First-principles data

GGA-PBEsol predicts that YScCu6 (space group P4/mmm) has an energy of formation of -0.10 eV/atom.